DFT results

| Compound | Space group | Case | Method | Remark | Result | experimental value |
|---|---|---|---|---|---|---|
| monoclinic ordered AlAs0.75Sb0.25 | Cm, no. 8 | - | DFT (PBEsol) | - | hole effective mass m_h* harmonically averaged over directions 0.254 m₀; modulus of rigidity (Hill average) 34.64 GPa; Young's modulus (Voigt–Reuss–Hill average) 88.45 GPa | - |
| RbCuH2O2 | C2 | on the lattice of KCuH2O2 | PBE+U+D3(BJ) | doubtful | hole effective mass m_h* harmonically averaged over directions 2.463 m₀ | - |
| rhombohedral zinc metagermanate (ZnGeO3) | R3c, no. 161 | on the lattice of ZnSnO3 | DFT (PBEsol) | doubtful | hole effective mass m_h* harmonically averaged over directions 2.251 m₀ | - |
| GeSi11 | P-4m2 | - | DFT (r2SCAN) | - | hole effective mass m_h* harmonically averaged over directions 0.212 m₀ | - |
| rhombohedral ordered In0.5Al0.5P0.75As0.25 | R3m, no. 160 | -1.2% biaxial strain in the (0001) plane | RPBE | - | hole effective mass m_h* harmonically averaged over directions 0.243 m₀ | - |
| SnGeS3Se | P1 | +3% biaxial strain in the (001) plane | rSCAN | doubtful | hole effective mass m_h* harmonically averaged over directions 0.675 m₀ | - |
| spinel Y2CdS4 | Fd-3m | +0.5% biaxial strain in the (001) plane | DFT-LDA | - | hole effective mass m_h* harmonically averaged over directions 0.559 m₀; strain energy 0.208 meV atom⁻¹; direction-averaged in-plane stress σ_ip (positive for tension) 0.296 GPa | - |
| monoclinic ordered Mg0.5Cd0.5Se0.75Te0.25 | Cm, no. 8 | - | PBE+D3(BJ) | doubtful | hole effective mass m_h* harmonically averaged over directions 0.364 m₀ | - |
| rhombohedral magnesium metagermanate (MgGeO3) | R-3, no. 148 | on the lattice of MgTiO3 | DFT (PBE) | doubtful | hole effective mass m_h* harmonically averaged over directions 2.296 m₀ | - |
| W4S5Se3 | Pm | -1% biaxial strain in the (001) plane | PBE+D3(BJ) | - | hole effective mass m_h* harmonically averaged over directions 0.756 m₀; strain energy 3.340 meV atom⁻¹; direction-averaged in-plane stress σ_ip (positive for tension) -2.860 GPa | - |
| hexagonal zinc(II) sulfide (ZnS) | P63mc, no. 186 | +4.5% biaxial strain in the (0001) plane, other dimensions held | DFT (PBEsol) | - | hole effective mass m_h* harmonically averaged over directions 0.363 m₀; strain energy 39.57 meV atom⁻¹; direction-averaged in-plane stress σ_ip (positive for tension) 7.011 GPa | unstrained ZnS (phase not stated): hole mass = 0.58 m_e (300 K, zincblende and wurtzite not distinguished) |
| trigonal ordered K1.5Na0.5TeO3 | P-3, no. 147 | -3.6% biaxial strain in the (0001) plane, other dimensions held | r2SCAN+D4 | - | hole effective mass m_h* harmonically averaged over directions 2.118 m₀; strain energy 16.61 meV atom⁻¹; direction-averaged in-plane stress σ_ip (positive for tension) -4.064 GPa | - |
| tetragonal SrPbTi2O6 | P4/mmm, no. 123 | +2.25% biaxial strain in the (001) plane, other dimensions held | DFT (PBE) | doubtful | hole effective mass m_h* harmonically averaged over directions 1.725 m₀ | - |
| cubic strontium titanium oxide | - | at 20 GPa | rev-vdW-DF2 | doubtful | hole effective mass m_h* harmonically averaged over directions 1.057 m₀ | - |
| thallous fluoride (TlF) | - | 2D form | DFT (PBEsol) | doubtful | hole effective mass m_h* harmonically averaged over directions 0.994 m₀ | - |
| cubic TlSrLaWO6 | F-43m, no. 216 | on the lattice of KSrLaWO6 | revPBE | - | hole effective mass m_h* harmonically averaged over directions 0.990 m₀ | - |